When TiVO4 (space group Cmmm) is calculated with r2SCAN meta-GGA, the DOS near E<sub>F</sub> (about ±0.4 eV) is 0.373 states/eV per atom, the degree of spin polarisation around E<sub>F</sub> is 99.63 % and the highest spin moment of any atom is 1.041 Bohr magnetons.
When a substitutional zirconium impurity at the tantalum site (site 1 of 2) in VNbTa<sub>4</sub>C<sub>4</sub> (space group No. 12) (dopant: Zr, 25%) is calculated with r2SCAN meta-GGA, the DOS near E<sub>F</sub> (about ±0.4 eV) is 0.275 states/eV per atom.
When TaNbS2Se2 (space group P-6m2) is calculated with DFT (PBEsol) (remark: doubtful), the DOS near E<sub>F</sub> (about ±0.4 eV) is 0.670 states/eV per atom.
We ran r2SCAN meta-GGA on vanadium dioxide(B) (space group No. 12) and found that its DOS near E<sub>F</sub> (about ±0.4 eV) is 0.351 states/eV per atom, its degree of spin polarisation around E<sub>F</sub> is 99.98 % and its highest spin moment of any atom is 0.952 Bohr magnetons.
When a neutral platinum monovacancy in PtHfSe<sub>2</sub>Te<sub>2</sub> (space group No. 156) (24-atom host supercell) is calculated with rVV10, the DOS near E<sub>F</sub> (about ±0.4 eV) is 0.477 states/eV per atom.
When a neutral hafnium monovacancy in ordered Hf<sub>0.5</sub>Zr<sub>0.5</sub>N (space group No. 164) (32-atom host supercell) is calculated with vdW-DF-C09, the DOS near E<sub>F</sub> (about ±0.4 eV) is 0.268 states/eV per atom.
When VMoTe<sub>4</sub> (space group No. 187) is calculated with LDA (VWN), the DOS near E<sub>F</sub> (about ±0.4 eV) is 0.410 states/eV per atom, the degree of spin polarisation around E<sub>F</sub> is -16.00 % and the highest spin moment of any atom is 0.774 Bohr magnetons.
When Pt<sub>2</sub>Pd<sub>3</sub>La (space group No. 191) is calculated with DFT (PBEsol), the DOS near E<sub>F</sub> (about ±0.4 eV) is 0.728 states/eV per atom and the ΔE<sub>mix</sub> vs. P6/mmm LaPd<sub>5</sub> and P6/mmm LaPt<sub>5</sub> is 16.90 meV atom⁻¹.